Calculations on the (110) face of Al1 Co1 Ni1 Ti1 [P4mm, No. 99] (film 4.2 angstroms in thickness) with DFT (PBE) yield a theoretical band gap of 0.00 eV.
Calculations on Cl substituting for Te (site 2 of 2) in Cd2Zn3S3Te2 [R3m] (1 in 8) with r2SCAN meta-GGA yield a theoretical widest gap near the Fermi level of 0.764 eV and a theoretical gap between filled and empty levels of 0.000 eV.
With PBE+D3, we obtain for the (100) surface of Al3PAs2 [I-4m2] (5.9 Å film) an ionization potential of 5.40 eV.
Calculations on the (100) face of N1 Ti1 Zr1 [Pmn2_1, No. 31] (film 4.7 angstroms in thickness) with DFT-LDA yield a density of states within about 0.2 eV of the Fermi level of 1.001 states/eV per atom.
With DFT (PBEsol), we obtain for the (001) face of B20 manganese monosilicide (film 9.0 angstroms in thickness) a density of states within about 0.2 eV of the Fermi level of 0.567 states/eV per atom, a spin polarisation near the Fermi level of -35.52 % and a largest spin moment on one atom of 2.565 μB.
With DFT (PBE), we obtain for the (110) face of GdVO4 (gadolinium vanadate) [I4_1/amd, No. 141] (film 10.3 angstroms in thickness) an ionization potential of 7.39 eV.
With DFT (PBE), we obtain for nitrogen on the oxygen site (NO) (2-fold site) in Ba1 Ge2 Mg1 O8 Sr2 [P-3m1, No. 164] (sublattice concentration 1/16) a lattice constant a of 5.678 Å, a lattice constant c of 7.244 Å, a mean distance from the doped site to its nearest neighbour of 1.808 Å and a change in volume per atom of 0.532 %.
Calculations on lead on the aluminum site (PbAl) in ordered InAl0.5Ga0.5O3 [R3, No. 146] (sublattice concentration 1/4) with PBE+D3(BJ) (remark: doubtful) yield a net spin moment of the cell of 0.480 μB and a largest spin moment on one atom of 0.111 μB.
Calculations on La3Pt2 [R-3] with r2SCAN meta-GGA yield a density of states within about 0.4 eV of the Fermi level of 0.911 states/eV per atom.
Calculations on Hf1 S4 V1 [C2/m, No. 12] with PBE+D3(BJ) yield a lattice constant a of 12.70 Å, a lattice constant b of 3.413 Å, a lattice constant c of 5.927 Å, a density of 5.205 g/cm³, a mean distance to the nearest neighbour of 2.413 Å and a β of the conventional cell of 117.3 °.
Calculations on the (001) face of Pd1 Sn4 [Ccce, No. 68] (film 6.5 angstroms in thickness) with PET-OMat-S (machine-learned potential) yield a surface energy of 0.54 J/m².
With PW91, we obtain for the (11-20) face of B1 In1 N1 P1 [P3m1, No. 156] (film 10.1 angstroms in thickness) a theoretical band gap of 0.35 eV.